[r2SCAN+rVV10] triclinic HgC3NH4Cl2 (P-1): EFG tensor eigenvalue Vzz for Hg = -42.3 ×10²¹ V/m², mercury electric field gradient (EFG) asymmetry parameter = 0.44